DFT results

crystal & system & theory & remark & result \\
\hline
amorphous In-Zn oxide (In:Zn = 1:3) & Zn atom (bonded to 4 O; 3.90 Å from the defect) at an O vacancy (charge 0; the missing O was bonded to 1 In and 3 Zn; nearest metals Zn at 1.8 Å, Zn at 1.8 Å, Zn at 1.8 Å, In at 2.2 Å and Zn at 3.1 Å) & r²SCAN & such values missed their lab check; a learned potential made the glass; includes a lasting rearrangement of the glass & ⁶⁷Zn quadrupolar coupling constant C_Q -19.2 MHz; asymmetry parameter η of the electric field gradient tensor 0.23 \\
amorphous phase of In-Ga-Zn-O with 2:1:3 cation stoichiometry & Zn atom (bonded to 4 O at 1.90 to 2.08 Å) (the lower in coupling of 2 such), defect-free, quenched sample 1 & r2SCAN with semicore states & such values missed their lab check; a learned potential made the glass; the sign means little, as η is near 1 & ⁶⁷Zn quadrupolar coupling constant C_Q 18.4 MHz \\